Simulation summary

ordered Zn0.25Cd0.75S0.25Se0.5Te0.25 [Amm2, #38] / PET-OMAD-S (machine-learned potential) / transverse elastic wave velocity in the polycrystal: 1.748 km s⁻¹ / Debye characteristic temperature from elastic data: 194.7 K
α-BiFeO3, Ta_Bi, 1 in 8 / HSE06 / calculated widest gap in the density of states around E_F: 1.742 eV / calculated energy gap between occupied and unoccupied states: 0.145 eV / net magnetic moment of the simulation cell (spin only): 2 μB / largest atomic spin magnetic moment: 4.055 μB